{"formula": "SnGeSi₅C₃", "sg": "No. 8", "xc": "rMS-RPBEl", "remark": "doubtful: it includes the strain energy of another functional's geometry", "mixing enthalpy with respect to Cm SnGeSi₈ and Cm SnGeC₈ [meV atom⁻¹]": -118.9}